We ran r2SCAN on a Zn atom (bonded to 3 O; to 4 O without the defect; 2.41 Å from the defect) at an O vacancy (charge 0; the missing O was bonded to 1 In, 1 Ga and 1 Zn; nearest metals In at 1.7 Å, Ga at 1.7 Å, Zn at 2.4 Å, Ga at 3.0 Å and Zn at 3.7 Å) in low-density non-crystalline InGaZnO4 (mass density 4.75 g/cm³) (remark: not checked against measurements; a learned potential made the glass; with the core hole its sign may differ) and found that its initial-state Zn 1s core-level shift (CLS) from the mean Zn binding energy in the defect-free film is 0.36 eV and its ΔEB(Zn 1s, initial state) with respect to the same site in the defect-free cell is 0.88 eV.